Task: estimate the LDA result for monoclinic ordered CuInS0.5Se1.5 (C2) (ε_biax = +4.5% in the (100) plane, all other strains zero).
Answer: average of the two in-plane principal stresses (tension taken as positive) 5.625 GPa